First-principles data

Q: What does WC give for CoNiPtCu3 [#156] (2/2 superlattice)?
A: The density of states within about 0.4 eV of the Fermi level is 0.955 states/eV per atom, the spin polarisation near the Fermi level is -15.63 % and the largest spin moment on one atom is 1.765 μB.

Q: What does RPBE give for TiNiSi [F-43m]?
A: The hole mass (harmonic mean over directions) is 1.133 m_e.

Q: What does PBEsol give for TaNbAsP [#44] (3/3 superlattice)?
A: The density is 9.673 g/cm³, the mean distance to the nearest neighbour is 2.538 Å, the lattice constant a is 3.348 Å, the lattice constant b is 3.399 Å, the lattice constant c is 34.37 Å and the mean distance from Nb to its 6 nearest neighbours is 2.562 Å.

Task: estimate the r²SCAN result for SrFeO2 [#123].
Answer: net magnetic moment 0.87 μB per atom